Computed values

At the HSE06 on r²SCAN geometries level, an H atom (of a hydroxyl; nearest O at 0.966 and 2.61 Å; its O has Ga at 1.97 Å (which has 4 O), In at 2.24 Å (5 O), Zn at 2.31 Å (5 O)) at interstitial H (charge +1; as a hydroxyl; nearest metals Ga at 2.4 Å, In at 2.6 Å, Zn at 2.8 Å, Ga at 3.2 Å and Zn at 3.3 Å) in InGaZnO₄ (amorphous, low density, 4.75 g/cm³) (remark: such values missed their lab check, which had only other elements; a learned potential made the glass) shows a ²H C_Q of 0.308 MHz and an asymmetry parameter of the nuclear quadrupole interaction of 0.06.